compound, space group, theory, single-crystal elastic constant C11 [GPa], single-crystal elastic constant C12 [GPa], single-crystal elastic constant C13 [GPa], single-crystal elastic constant C22 [GPa], single-crystal elastic constant C23 [GPa], single-crystal elastic constant C33 [GPa]
SnBiP, C2/m, r2SCAN+rVV10, 91.3, 43.7, 45.0, 67.3, 21.0, 118